Computed values

Crystal, Symmetry, System, Theory, Remark, Result
adlayer of RuCp on Al/Ru-terminated RuAl(110), -, surface cell area 1.77 nm², optB88-vdW//rev-vdW-DF2, "not checked against measurements; at best metastable in rev-vdW-DF2; a forced packing, past saturation", "mean formation energy per adsorbate (4.5 per nm², against Ru(s), CH4(g) and H2(g)) 5.66 eV"
"bare buckled-dimer Ge(100), p(2×2) cell, following sulfur adsorption to 6.3 × 10¹⁴ cm⁻²", -, "reaction S(g) → S(surface), 1.28 nm² surface cell", r2SCAN+rVV10, "this method missed its lab check on metals; a rebuilt layer, which a real surface needn't reach", mean reaction energy (from zero up to this coverage) -4.28 eV
"hydroxylated α-cristobalite SiO2(101) (single silanols, 4.9 OH/nm²)", -, "N atom (in C9H17N2O3Ti; bonded to 2 C and Ti; one of 2 alike) of the adsorbed product of the step O-Ti(C5H5)(NMe2)2* + O3 → O-Ti(NMe2)2(C5H5O3)* (earlier: TiCp(NMe2)3 binds at O-H and loses NMe2 as HNMe2), adsorbate coverage of 0.61 per nm²", r2SCAN on r2SCAN+rVV10 geometries, the product may have lower forms, "Bader charge of N (ground state) -1.26 e; Bader charge of N (with the core hole, counting its charge) -1.18 e; adsorbate's gain of Bader electrons with the core hole (which overstates the charge transfer) 0.13; range of the initial-state N 1s shifts over the like atoms (highest less lowest) 0.08 eV"
the gas-phase oxidative addition Rh(Me-amd)(CO)2 + HF → RhH(Me-amd)F(CO)2, -, "Me-amd: N,N'-dimethylacetamidinate", PW6B95-D3(BJ)//ωB97X-D3(BJ), the same calculation in ωB97M-V missed its lab check on activation energies, "activation enthalpy at 298 K (from separated reactants, singlet path) 165.9 kJ/mol"
hexagonal La2O3, "P-3m1, #164", "N dopant on an O site, N↑ − N↓ equivalent to 0 μB at q = +1 and 1 μB at q = 0, higher-lying local minimum at q = 0", HISS, "one charge is never the lowest (negative U); such barriers missed their lab check, and real ones can be far lower", classical capture barrier from the configuration-coordinate curves (electron capture at charge +1) 0.01 eV; Marcus capture barrier (electron capture at charge +1) 0.01 eV
"wurtzite CdSe (P6₃mc) with an Ga-for-Cd substitution of 6.25%, 1.1×10²¹ per cm³", -, "periodic neutral dopants, pristine r2SCAN+rVV10 cell", r²SCAN, the same calculation in HSE06 missed its lab check, change from spin-orbit coupling in the optical effective mass (undoped host with as many electrons in rigid bands) 0.0 %
"freestanding HfO2 membrane with (111) faces and 10 cation layers, derived from the polar oIII polymorph (Pca2_1)", -, "polar c axis, OH⁻ groups added to the positive face and H⁺ ions to the negative face, 1 of each per 45 Å² surface cell", r2SCAN+rVV10, the same calculation in HSE06 missed its lab check; sensitive to the arrangement of H; the k-mesh can miss a band edge, "ionisation energy (from the bulk band edge, polarization's positive face) 7.19 eV; ionisation energy (from the bulk band edge, polarization's negative face) 6.35 eV"
zircon-type HfSiO4, -, "Si-Y pair (Si_Hf–Y_Hf), charge 0, spin 1/2, about Cs symmetry, nucleus: Si with 4 O at 1.59 to 1.70 Å, 1.7 Å from the atom with the most spin", r2SCAN on HSE06 geometries, "a lower, rearranged state exists", net spin on the atom (in its Voronoi cell) -0.011 electrons
one Ge interstitial in porous carbon-doped oxide (SiCOH) with a methyl-to-Si ratio of 2/3, -, "0 charge state, average over supercells", r²SCAN, the glass is a bond-switching model, Bader charge of Ge (at the transition state of migration) 0.24 e; net spin moment (at the transition state of migration) 0.0 μB; distance from Ge to its nearest atom (at the transition state of migration) 1.70 Å; strain energy of the glass (at the transition state of migration) 1.17 eV
Al7BN8, "Cm, #8", "Ba dopant on a B site, alloy with an ordered atomic arrangement", HSE, the host's gap may be too narrow; not converged with the cell's size; not checked against measurements, transition level above valence band (0/-1) 0.81 eV; transition level below conduction band (0/-1) 4.23 eV
amorphous oxide of In and Zn in the atomic ratio 1:1, -, "O atom (of a hydroxyl; neighbours In at 2.13 Å (which has 6 O), In at 2.24 Å (6 O); H at 0.975 Å; 0.98 Å from the defect) at interstitial H (charge +1; as a hydroxyl; nearest metals In at 2.6 Å, In at 2.6 Å, In at 2.8 Å, Zn at 2.9 Å and Zn at 3.1 Å)", HSE06 ΔSCF on r2SCAN geometries, "a learned potential made the glass; without the cell's charged background, about 0.2 eV higher per unit of positive charge", core-level O 1s binding-energy shift (relative to its element's mean in the defect-free film) 1.51 eV
"interfacial Ru in the Mo(110)/Ta-TaN(0001) coincidence interface (Ta-terminated TaN, WC structure type)", -, "interfacial solute density of one atom per 1.05 nm², 15:14 surface cells in coincidence at 0.4°, TaN side strained by 1.4% and -0.7%", RPBE, "the same calculation in r2SCAN missed its lab check; an idealized interface, with no sites tried inside the TaN", Rice-Wang change in the work of separation per solute atom (negative if embrittling) (solute on the Mo fracture surface) -0.05 eV
otherwise H-covered AlN(0001), -, "reaction NH3(g) + C2H5* → NH2* + C2H6(g) (exchange with a surface group; the molecule's H atom bonds to the surface group's C atom, and the rest of the molecule stays on the surface) at a surface Al atom, H on three top atoms in four, a neighbouring Al bears H, 1.00 nm² cell", transition-state theory on r2SCAN+rVV10, not checked against measurements; a higher saddle may lie on the way; the barrier may be largely the molecule's release from another site, "log10 of the rate constant of crossing the barrier in s⁻¹ (from the adsorbed state, 1100 °C) 8.2; log10 of the rate constant of crossing the barrier in s⁻¹ (from the adsorbed state, 1350 °C) 9.0; log10 of the rate constant of crossing the barrier in s⁻¹ (from the adsorbed state, 1600 °C) 9.6"
the aqueous cleavage of the Si-N bond of Si(OSiH3)(NH2)2-NHSiH3 (a cluster model of silicon oxynitride) by H2PO4⁻, -, "3 further explicit waters, etchant at 1 mol/L, associative path", PBE0-D3(BJ)/SMD//B3LYP-D4, this method missed its lab check; ωB97M-V's Si-N barriers are far below those from measured etch rates, "Gibbs energy barrier at 25 °C (largest rise from the reactants or any minimum reached first) 34.7 kJ/mol; log10 of the Eyring rate per bond in s⁻¹ (25 °C, 1 mol/L of etchant) 6.7"
rutile GeO2, -, Au in an interstitial position, HSE, a lower state may be missing; a charge may not be stable; this method missed its lab check, highest stable charge 5 e
anatase TiO2(001) hydroxylated to 4.7 terminal OH groups/nm², -, "F atom (bonded to Cl, and to Ti of the surface) of intact adsorbed ClF3, adsorbate coverage of 0.78 per nm²", r2SCAN on r2SCAN+rVV10 geometries, "the real surface's full reconstruction is left out; partly dissociated, with a bond stretched by over 18%", Bader charge of F (ground state) -0.47 e
ruthenium at a coherent Σ3 (111)[1-10] twin boundary in face-centered cubic iridium, -, "taking the place of iridium atoms, 3.12 solute atoms per square nanometre", PBEsol + Landauer transport, the same calculation in r2SCAN missed its lab check on pure metals' clean boundaries; the solute hardly binds there; the solute's site lies off the boundary plane; may not be converged, specific resistance added to the clean boundary's 0.0191 fΩ m²; specific resistance 0.116 fΩ m²; mean electron reflection probability 18.1 %; Landauer conductance per area 1.568 ×10¹⁵ S/m²
the aqueous cleavage of the Si-O bond of Si(OSiH3)(OH)2-OSiH3 (a cluster model of SiO2) by F⁻, -, "6 further explicit waters, etchant at 1 mol/L, associative path", ωB97M-V/C-PCM//B3LYP-D4, this method missed its lab check; the change with temperature is unreliable, "log10 of the Eyring rate per bond in s⁻¹ (80 °C, 1 mol/L of etchant) 3.2"
cleavage of the Al–As bond by H3PO4 in water for the AlCl2(H2O)-AsH2 cluster model of AlAs, -, "3 further explicit waters, etchant at 1 mol/L, a second alternative to the lowest path found, a path on which the metal first binds the new group", r2SCAN-D4/SMD//B3LYP-D4, "this method missed its lab check; the metal has fewer neighbors than in many solids, so may react far more easily than its film; the metal may hold too few waters; ωB97M-V's barriers on metals are below measured ones", Gibbs energy barrier at 25 °C (largest rise from the reactants or any minimum reached first) 22.0 kJ/mol
"α-phase Al2O3(0001) surface after hydroxylation, with an areal density of bridging OH of 15.3 nm⁻²", -, "reaction Ni(CO)4 → Ni(CO)3* + CO (neutral ligand's displacement), 1.37 nm² surface cell", r2SCAN+rVV10, -, zero-point correction to the activation barrier (from the adsorbed state) -0.07 eV; zero-point correction to the transition-state energy (relative to the separated reactants) -0.06 eV; zero-point correction to the adsorption energy before reaction 0.02 eV; zero-point correction to the reaction energy (from the separated reactants to the separated products) -0.07 eV
Mg3CdTe4, P-43m, "Mo on Cd's site, an ordered alloy", DD-RSH-CAM, -, highest stable charge 2 e; lowest stable charge -1 e
4H-SiC, -, "B-F pair (B_C–F_i), 4H polytype, charge -1, spin 1/2, on the quasi-cubic site of C, about Cs symmetry, nucleus: Si with 1 F at 1.88 Å, 3 C at 1.88 to 1.94 Å and 1 B at 2.03 Å, 2.03 Å from the atom with the most spin, mean of 2 alike", HSE, this charge is never the stable one; the isotropic part lacks core polarization, principal ²⁹Si hyperfine value (smallest in size) -51.2 MHz; principal ²⁹Si hyperfine value (middle in size) -51.3 MHz; principal ²⁹Si hyperfine value (largest in size) -89.5 MHz
"S-doped GaAlAs2 (P-4m2, 1.56% of As sites substituted, 3.4×10²⁰ cm⁻³)", -, "ordered alloy supercell, periodic charge-neutral doping, pristine r2SCAN lattice constants, SOC not included", TASK on r2SCAN geometries, not checked against measurements, number of free electrons per dopant 1
polar orthorhombic ZrO2 (space group Pca2_1) with 6.25% of the cations replaced by La and 6.25% by Ta, -, "0% biaxial strain relative to the polar phase's (001) plane, lowest-energy orientation for this phase, one Zr28La2Ta2O64 SQS cell", GGA-PBEsol, not checked against measurements, shortest edge of the pseudocubic cell 5.086 Å; middle edge of the pseudocubic cell 5.104 Å; longest edge of the pseudocubic cell 5.276 Å
aqueous reaction H2O + C6H10O3Si2 (SMILES O[Si](O)(O[SiH3])c1ccccc1) → SiH3(OH) + C6H8O3Si (SMILES O[Si](O)(O)c1ccccc1), -, "in pure water, 1 M undissociated molecules, continuum solvation only", r2SCAN-D4/SMD//B3LYP-D4, checked against only a few measurements, Gibbs energy of reaction at 25 °C 4.7 kJ/mol
bare Al(111), -, "band of the C-O stretch of CO bonded to Ru (mixed with the C-O stretch of CO bonded to Al; the higher in wavenumber of 2 such; one mode per cell) at the reacting site after the step Ru(dmbd)(CO)3 → Ru(dmbd)(CO)2* + CO* (dmbd = 2,3-dimethylbutadiene), 1.1 nm² cell", rev-vdW-DF2, not checked against measurements; the product may have lower forms, "infrared intensity (per cell, field normal to the surface) 140 km/mol"
Si, -, "Au-F pair (Au_Si–F_i), most stable configuration of each charge state", DD-r2SCAN, the spin is unsure, lowest principal value of the elastic dipole (positive if it expands the crystal) (charge 0) 5.0 eV; middle principal value of the elastic dipole (positive if it expands the crystal) (charge 0) 5.7 eV; highest principal value of the elastic dipole (positive if it expands the crystal) (charge 0) 19.3 eV
SiH2I2 adsorbed on a NiSi(111) surface terminated by nickel and silicon and already carrying 1.9 cyclopentadienyl ligands per square nanometer, -, surface cell area 1.54 nm², rev-vdW-DF2, an adsorbed state may be short-lived, net Bader charge on the adsorbate -0.06 e; work function change on adsorption 0.37 eV; highest harmonic wavenumber of the adsorbate 2178 cm-1
bimolecular gas-phase exchange SiBr4 + SiH2I2 → SiBr3I + SiH2BrI, -, -, ωB97M-V//ωB97X-D3(BJ), -, Eckart tunneling factor at the highest transition state (100 °C) 1; Eckart tunneling factor at the highest transition state (200 °C) 1; Eckart tunneling factor at the highest transition state (300 °C) 1; Eckart tunneling factor at the highest transition state (400 °C) 1
Si2N2O, "Cmc21, #36", "Ni dopant on a Si site, charge -2, spin 1, about C1 symmetry, nucleus: N with 2 Si at 1.64 to 1.65 Å and 1 Ni at 1.93 Å, 1.93 Å from the atom with the most spin", DD-PBE0 on HSE06 geometries, -, isotropic ¹⁴N hyperfine coupling a 2.27 MHz; axial ¹⁴N hyperfine coupling b (A∥ = a + 2b) 1.07 MHz; net spin on the atom (in its Voronoi cell) 0.034 electrons
"Pca2₁ HfO2 with 6.25% Ba on cation sites, compensated by vacancies on 3.12% of O sites", -, "uniform cation-plane-crossing switching path through Pbcm (oxygen crosses), (001) film, ε_biax = -2%, one quasirandom Hf30Ba2O62 cell", LDA, the same calculation in r2SCAN+rVV10 missed its lab check; real films switch at far lower fields, intrinsic coercive field from the path's steepest slope (forward) 21.4 MV/cm; intrinsic coercive field from the path's steepest slope (backward) 18.5 MV/cm
amorphous In-Ga-Zn-O (In:Ga:Zn = 4:1:1), -, hydroxyl's O at interstitial H (charge +1), r2SCAN with half a core hole, such values missed their lab check; a learned potential made the glass; some sites aren't minima in HSE06; some sites include a lasting rearrangement of the glass, "centroid of the O K-edge absorption (over 528 to 548 eV, with 1 eV broadening, calibrated to ZnO's measured peak, mean over the 4 sites where it's bonded to 2 In) 539.88 eV; centroid of the O K-edge absorption (over 528 to 548 eV, with 1 eV broadening, calibrated to ZnO's measured peak, mean over the 4 sites where it's bonded to 2 In and 1 Ga) 540.13 eV; centroid of the O K-edge absorption (over 528 to 548 eV, with 1 eV broadening, calibrated to ZnO's measured peak, mean over the 6 sites where it's bonded to 2 In and 1 Zn) 539.91 eV; centroid of the O K-edge absorption (over 528 to 548 eV, with 1 eV broadening, calibrated to ZnO's measured peak, mean over the 11 sites where it's bonded to 3 In) 539.79 eV; shift of the onset of the O K-edge absorption (relative to the same atom without the defect, mean over 30 sites) 2.01 eV; shift of the onset of the O K-edge absorption (relative to the same atom without the defect, lowest of 30 sites) 1.04 eV"